Within LDA, a neutral Te-on-Ta antisite defect (6-fold site) in S3 Ta1 Te1 W1 (P1) (simulation box of 24 atoms) is found to have an electronic density of states near the Fermi level (within about 0.4 eV) of 0.395 states/eV per atom.
Within PBEsol, Au2 Cu1 In1 (I-4m2) is found to have an electronic density of states near the Fermi level (within about 0.4 eV) of 0.290 states/eV per atom.